Simulation summary

1. CaF2 (Fm-3m): DFT (PBEsol) static relative permittivity 8.0; vs experiment: static permittivity 6.8 (fluorite, 298 K, colourless)
2. Co3Cu3Cd2N2 (P-4m2), +2.4% biaxial strain in the (001) plane: PET-OMat-S (machine-learned potential) total energy per atom referenced to zero strain 9.409 meV per atom, average in-plane normal stress (+ tensile, − compressive) 5.099 GPa
3. HfWCSi (R3m, No. 160), (0001) plane strained biaxially by +1.6%: r2SCAN meta-GGA lattice strain Δd/d_0 of the (0001) planes -1.607 %
4. AlGa2Sb3 (P3m1, No. 156): r2SCAN meta-GGA average distance from each atom to its closest neighbor 2.661 Å, a 4.351 Å, c 10.65 Å, ⟨d⟩ from the Sb site to its 4 NNs 2.664 Å
5. zinc blende ZnO: SevenNet-l3i5+D3(BJ) (machine-learned potential) Voigt–Reuss–Hill shear modulus 37.11 GPa, Young's modulus (Voigt–Reuss–Hill average) 102.5 GPa, relative energy vs. the P42/mnm polymorph -30.82 meV per atom, Poisson's ratio ν_H in the Hill approximation 0.380, polycrystalline P-wave velocity 5.870 km/s, shear sound speed (polycrystalline) 2.581 km/s; vs experiment: ZnO (P63mc): shear modulus 44.2 GPa, Young's modulus 123.6 GPa (single crystal, 298 K), longitudinal speed of sound 6350 m/s, or 6.35 km/s; ZnO (wurtzite, P63mc): transverse speed of sound 2945 m/s; ZnO (zincite, P63mc): Poisson's ratio 0.357
6. Ru3Co5 (Pmm2, No. 25): DFT-LDA DOS within ~0.2 eV of E_F 1.491 states/eV per atom
7. FeCoNi2B2 (Fmm2, No. 42): DFT-LDA magnetic moment 0.57 Bohr magnetons per atom
8. Fe3Ni2 (I4/mmm, No. 139): DFT (PBEsol) (remark: doubtful) heat of formation 0.09 eV per atom